r²SCAN+rVV10 on rev-vdW-DF2 geometries run on bare Al(111) substrate, ordered monolayer of the thiol C4H10S (R-SH → RS* + ½ H2, R = butyl), molecules packed at 4.84 per nm², 1 to a cell (remark: not checked against measurements; a thicker slab binds a little more weakly) finished: energy change per molecule on reaction of the gas with the uncoated surface (negative if energy is released) = -1.37 eV
r²SCAN + harmonic transition-state theory run on As–As bonded As dangling bond with two further Ga back-bonds, close to the Al2O3-on-As-terminated GaAs(001) interface, 1.6 Å into the GaAs from interface 2, the lower As-terminated (001) face of GaAs against Al2O3, total charge 0, reaction: As• + NH3 → As-NH2 + H (remark: one path at one site in one model; the released atom ends up bonded, not free; an end point may not be fully relaxed; the bonds that change differ from those named; more than one step, with one saddle converged; only H's modes are counted; no tunnelling; not checked against measurements) finished: KIE (k_H/k_D) of the reverse reaction at 125 °C = 2.2, KIE (k_H/k_D) of the reverse reaction at 400 °C = 1.8